Simulation summary

We ran r²SCAN0 on O₂₈Si₈WY₇ [P1, no. 1] (remark: the magnetic order is undecided) and found that its net magnetization is 0.07 μB/atom. We ran r2SCAN meta-GGA on Mn₃NNi antiperovskite and found that its net magnetization is 0.00 μB/atom. When In₂Mg₂S₃Se₂ [P3̄m1, no. 164] is calculated with HSE06 hybrid DFT, the net magnetization is 0.00 μB/atom. When CaCu₂Se₄Si [Pmn2₁, no. 31] is calculated with HSE06 hybrid DFT, the net magnetization is 0.00 μB/atom. When In₆Se₇ [P2₁/m, no. 11] is calculated with r²SCAN+rVV10, the net magnetization is 0.00 μB/atom. We ran HSE06 hybrid DFT on BiLa₂O₅ [P2₁/c, no. 14] and found that its net magnetization is 0.00 μB/atom. We ran r²SCAN+rVV10 on I₃Ir₂La₄ [P3̄m1, no. 164] and found that its net magnetization is 0.00 μB/atom. When Mo₅O₈Sr [P2₁/c, no. 14] is calculated with HSE06 hybrid DFT, the net magnetization is 0.00 μB/atom. We ran r2SCAN meta-GGA on AlHf₂Zn₃ [Pmm2, no. 25] and found that its net magnetization is 0.00 μB/atom. When C₃Nb₂Zr [Immm, no. 71] is calculated with r2SCAN meta-GGA, the net magnetization is 0.00 μB/atom. We ran r²SCAN+rVV10 on Bi₂₄NbSb₇Te₄₈ [P1, no. 1] (remark: the magnetic order is undecided) and found that its net magnetization is 0.03 μB/atom. We ran r2SCAN meta-GGA on Ir₂NiSi [I4/mcm, no. 140] and found that its net magnetization is 0.13 μB/atom. When InO₈P₂Sc [I4̄m2, no. 119] is calculated with HSE06 hybrid DFT, the net magnetization is 0.00 μB/atom. When Yb3Ga5O12 [Ia-3d] is calculated with HSE06+D3 (remark: the magnetic order is undecided), the net magnetization is 0.00 μB/atom. When AsS₂Sc₄ [Cmcm, no. 63] is calculated with r2SCAN meta-GGA, the net magnetization is 0.00 μB/atom. When CeF₆Mo [P312, no. 149] is calculated with r²SCAN+U, the net magnetization is 0.00 μB/atom. We ran r²SCANh on Hf7TiSn8O32 [Fmmm] and found that its net magnetization is 0.00 μB/atom. When BCuS₂ [I4̄2d, no. 122] is calculated with HSE06 hybrid DFT, the net magnetization is 0.00 μB/atom. We ran r2SCAN meta-GGA on C₂Ta₂Zr [Immm, no. 71] and found that its net magnetization is 0.00 μB/atom. We ran r2SCAN meta-GGA on Cr₄GaSe₈ [F4̄3m, no. 216] and found that its net magnetization is 0.85 μB/atom. When BaO₅PdTb₂ [P4/mbm, no. 127] is calculated with r2SCAN meta-GGA (remark: 4f moments left out), the net magnetization is 0.00 μB/atom. When Na₂O₄U [Pbam, no. 55] is calculated with r2SCAN meta-GGA, the net magnetization is 0.00 μB/atom. When CdCsSe₃Y [Cmcm, no. 63] is calculated with r2SCAN meta-GGA, the net magnetization is 0.00 μB/atom. When GeScTa [I4/mmm, no. 139] is calculated with r2SCAN meta-GGA (remark: the magnetic order is undecided), the net magnetization is 0.00 μB/atom. When Nb₆SbTa [Pm3̄, no. 200] is calculated with r2SCAN meta-GGA, the net magnetization is 0.00 μB/atom. We ran r²SCANh on Bi₃Nb₁₂O₃₆Sc [Cm, no. 8] and found that its net magnetization is 0.00 μB/atom. When La₂Ru₂Sn [P4/mbm, no. 127] is calculated with r2SCAN meta-GGA, the net magnetization is 0.00 μB/atom. When Cu₂Ho₆In [Immm, no. 71] is calculated with r2SCAN meta-GGA (remark: 4f moments left out), the net magnetization is 0.00 μB/atom. We ran rev-vdW-DF2 on Mo₁₆O₆₄SiZr₇ [C2/m, no. 12] and found that its net magnetization is 0.00 μB/atom. We ran HSEsol on Cs16NaCu15Se16 [C2/m] and found that its net magnetization is 0.00 μB/atom. We ran r2SCAN meta-GGA on Rh5InAl4 [P4/mmm] and found that its net magnetization is 0.00 μB/atom. When Nb3Ga [P42/n] is calculated with r²SCAN+rVV10, the net magnetization is 0.00 μB/atom.